First-principles data

| Formula | System | Theory | Remark | ⁶⁹Ga isotropic HFC constant [MHz] | Smallest-magnitude principal value of the ⁶⁹Ga hyperfine tensor [MHz] | Principal ⁶⁹Ga hyperfine coupling constant of intermediate magnitude [MHz] | Principal value of A(⁶⁹Ga) with the largest magnitude [MHz] |
|---|---|---|---|---|---|---|---|
| a-In-Ga-O (cation ratio In:Ga = 1:2) | Ga atom (neighbours O at 1.82, 1.89 and 1.89 Å; H at 1.58 Å; nearest metal In at 2.87 Å; 1.58 Å from the defect) at an O vacancy holding one H (charge 0; as H on metal; the missing O was bonded to 1 In and 2 Ga; nearest metals Ga at 1.8 Å, Ga at 1.9 Å, In at 2.5 Å, In at 3.3 Å and Ga at 3.4 Å) | LAK on r2SCAN geometries | not checked against measurements; a learned potential made the glass; the isotropic part lacks core polarization; this form is never the stable one in HSE06 | 671 | 647 | 648 | 718 |